Calculated properties

## monoclinic ZrO$_{2}$, N$_\text{O}$, on the O site with 4 Zr neighbours at a mean 2.21 Å, net spin 1 μB at charge 0 and 0 μB at charge -1, in a metastable form at charge 0
HISS results
remark: one charge is never the lowest (negative U); such values missed their lab check
photoluminescence linewidth at 0 K for recombination of a conduction-band electron with the defect in charge state 0: 0.60 eV

## hydroxylated bixbyite In2O3(111), with 3.4 bridging OH per nm², surface O atom (bonded to H and 3 In; 0.9 Å below the adsorbate-free surface's top heavy atom) beside reacted HBr (split into Br (on In) and H (on O)), coverage 0.56 per nm²
r2SCAN ΔSCF on r2SCAN+rVV10 geometries results
remark: its lab check passed, but had no case like this; other products may be lower
O 1s binding energy (referenced to the vacuum level of the adsorbate-free surface, calibrated to one measured line): 536.26 eV
XPS chemical shift of O 1s from the substrate component: 2.39 eV
O 1s initial-state shift vs. the substrate line: 1.51 eV
O 1s core-level shift from the substrate line (final-state part only): 0.88 eV

## H-terminated Si(100)-(2×1) with one H per dimer atom, reaction Si-H* + Sn(iPr)(NMe2)3 → Si-Sn(iPr)(NMe2)2* + HNMe2 (ligand exchange on a hydrogen-ended surface), 1.18 nm² cell
transition-state theory on HSE06-D3(BJ)//r2SCAN+rVV10 results
remark: not checked against measurements
log10 of the rate constant (s⁻¹) for reaction from the adsorbed state at 100 °C: 7.9
log10 of the rate constant (s⁻¹) for reaction from the adsorbed state at 200 °C: 8.9
log10 of the rate constant (s⁻¹) for reaction from the adsorbed state at 300 °C: 9.6
log10 of the rate constant (s⁻¹) for reaction from the adsorbed state at 400 °C: 10.0

## Pb single atom on freestanding graphene with a one-hexagon pore whose 6 edge atoms are singly passivated by F
rev-vdW-DF2 on r2SCAN+rVV10 geometries results
remark: not checked against measurements; a trap on the path costs more to leave
activation energy for penetration of the sheet from the site where it lands: 0.81 eV

## surface reaction N$_{2}$H$_{4}$* + F* ⟶ NH$_{2}$NH* + HF* on the Hf/N-terminated HfN(100) slab
harmonic transition-state theory on RPBE//rev-vdW-DF2 results
remark: freeing the products takes more than this barrier; a lower minimum lies just before the saddle; probably too high; no saddle, and the path may rise further; a reactant or product has no intact minimum
log10 of the forward rate constant in site⁻¹ s⁻¹ at 200 °C and unit coverages: -0.4
log10 of the forward rate constant in site⁻¹ s⁻¹ at 300 °C and unit coverages: 2.1
log10 of the forward rate constant in site⁻¹ s⁻¹ at 400 °C and unit coverages: 4.0

## bare GaN(10-10), I atom (bonded to Ga of the surface) of reacted SiH2I2 (split into H2ISi (on Ga and N) and I (on Ga)), coverage 1.01 per nm²
r2SCAN+rVV10 results
remark: other products may be lower
I–Ga bond length to the surface: 2.58 Å
height along the surface normal, measured from the adsorbate-free slab's topmost heavy atom: 2.5 Å

## beta-Ga$_{2}$O$_{3}$ (#12), As$_\text{Ga}$, on the Ga site with 4 O neighbours at a mean 1.84 Å, net spin 0 μB at charge +2 and 1 μB at charge +1
r2SCAN results
remark: one charge is never the lowest (negative U); such values missed their lab check
E$_{rel}$ (q = +2, from the q = +1 geometry): 1.92 eV
mean number of phonons emitted (Huang–Rhys factor) on relaxing in charge state +2 from the charge +1 geometry: 41
effective vibrational energy ħΩ of the charge +2 state along the +2/+1 configuration coordinate: 44 meV
effective vibrational energy ħΩ of the charge +1 state along the +2/+1 configuration coordinate: 41 meV

## amorphous SiO2 between W(110) electrodes with 1.8 more O per nm², O atom (bonded to 2 Si at 1.63 Å and 1 La at 2.71 Å; bonded to the added La; 4.5 Å into the amorphous SiO2 from the electrode's outer plane) at La on Si's site (3.0 Å into the amorphous SiO2 from the electrode's outer plane) in a stack
r2SCAN ΔSCF results
remark: atoms' shifts narrowly missed their lab check; one small model of the interface; the stack has a lower, rebuilt form; includes a wider rearrangement of the stack; atoms move off their sites; the shift's zero is unsure by a few tenths of an eV
O 1s CLS vs. the mean BE 3–5.5 Å from the metal in defect-free a-SiO$_{2}$: 0.88 eV

## InGaZnO$_{4}$ in the amorphous phase, hydroxyl's O at interstitial H (charge +1)
r2SCAN with a full core hole results
remark: such values missed their lab check; a learned potential made the glass; some sites aren't minima in HSE06; some sites include a lasting rearrangement of the glass
highest value over 66 sites of the oxygen K-edge X-ray absorption onset shift, referenced to the same atom without the defect: 2.80 eV
O K-edge NEXAFS onset shift scatter (1σ, N = 66 sites): 0.35 eV
mean change in the O K-edge absorption threshold of each atom on introducing the defect, over the 4 O atoms bonded to 2 In: 1.45 eV
O K-edge onset shift relative to the same atom without the defect, averaged over the 7 sites bonded to 2 In and 1 Ga: 2.00 eV

## zinc-blende SiGe (#216), (B$_\text{Ge}$–F$_\text{i}$) defect complex, an ordered alloy, charge -1, spin 1/2, about Cs symmetry, nucleus: Si with 4 Ge at 2.36 to 2.41 Å, 2.36 Å from the atom with the most spin, mean of 2 alike
HSE06 results
remark: this charge is never the stable one; probably depends on the cell's size
Voronoi atomic spin population ρ: 0.045 electrons
site-projected net spin of s character (PAW sphere): 0.008 electrons
p-projected spin magnetization within the atom's PAW sphere: 0.008 electrons
atomic d spin population ρ$_{d}$ (PAW sphere): 0.003 electrons

## wurtzite ZnO (P63mc), Ag on Zn's site next to Al on Zn's site, charge +1, spin 1/2, about C1 symmetry, nucleus: O with 3 Zn at 1.95 to 1.97 Å and 1 Ag at 2.10 Å, 2.1 Å from the atom with the most spin
HSE06 results
p-projected spin magnetization within the atom's PAW sphere: 0.127 electrons

## bare Cu(111), C atom (bonded to 3 H and O; one of 3 alike) of intact adsorbed SiMe(OMe)3, coverage 1.14 per nm²
r2SCAN+rVV10 results
C-H bond distance: 1.09 Å
C-O bond distance: 1.44 Å
height along the surface normal, measured from the adsorbate-free slab's topmost heavy atom: 2.9 Å

## CH$_{3}$CCHC(CH$_{3}$)O* → CH$_{3}$C(O)CHCCH$_{2}$* + H*, Al/Cu-terminated η2-CuAl(001), axes b < c < a
optB88-vdW//rev-vdW-DF2 results
remark: not checked against measurements
reaction energy relative to isolated adsorbed species, without coadsorbate interactions: -0.01 eV

## thermal ALD of Ti$_{5}$Si$_{3}$ on Si/Ti-terminated Ti$_{5}$Si$_{3}$(0001) from Ti(N(CH$_{3}$)$_{2}$)4, then Si$_{2}$Cl$_{6}$, then H$_{2}$, doses: 10 Pa for 2 s then 100 Pa for 10 s then 100 Pa for 10 s, with 5 s purges
a mean-field microkinetic model on optB88-vdW//rev-vdW-DF2 (worse than guessing on published processes) results
remark: this model missed its lab check; the model has no sink for the precursor's carbon, so any that stays limits growth; some by-products' volatility is assumed; etching, with solid C favoured; that may be false, as this functional puts deposition too far uphill; the amount may depend on the film's assumed reach
net number of Si atoms deposited per unit area per cycle at 400 °C: -5.6 atoms/nm²
net number of Ti atoms deposited per unit area per cycle at 400 °C: -9.4 atoms/nm²

## the aqueous cleavage of the Si-N bond of Si(OH)F2-NHSiH3 (a cluster model of silicon nitride) by HO2⁻ (keeping its O-O bond), 3 further explicit waters, etchant at 1 mol/L, associative path
ωB97M-V/C-PCM//B3LYP-D4 results
remark: this method missed its lab check
free energy of the product complex with respect to the isolated reactants at 25 °C: -61.3 kJ mol⁻¹

## CH$_{3}$NH$_{2}$(ads) → CH$_{2}$NH$_{2}$(ads) + H(ads) on Al/Cu-terminated θ-CuAl$_{2}$(101)
rev-vdW-DF2 results
d(C–H) at the transition state for the bond being cleaved: 1.68 Å
ν$_{imag}$ of the transition state (magnitude, slab frozen): 1116 1/cm
q$_{Bader}$(ads) at the TS: -0.51 e
zero-point energy correction to the forward activation energy: -0.17 eV